{"compound": "Ag2Ga2S3Te", "space_group": "C2", "system": "ε_biax = -1.5% in the (001) plane", "method": "r2SCAN", "remark": "without LO-TO splitting", "highest-frequency Γ mode without LO–TO splitting [cm-1]": 351}
{"compound": "CrMn3Mo2", "space_group": "R-3m", "system": "ε_biax = +0.5% in the (0001) plane", "method": "HSE06", "remark": "without LO-TO splitting", "highest-frequency Γ mode without LO–TO splitting [cm-1]": 329}
{"compound": "BIn4P5", "space_group": "R3m", "system": "in the Ga4BP5 lattice", "method": "r2SCAN", "remark": "without LO-TO splitting", "highest-frequency Γ mode without LO–TO splitting [cm-1]": 841}
{"compound": "C4GePb2Si2Sn", "space_group": "P1", "system": "uniaxial strain ∥ [001]: +1%, transverse dimensions constant", "method": "PBEsol", "remark": "without LO-TO splitting", "highest-frequency Γ mode without LO–TO splitting [cm-1]": 723}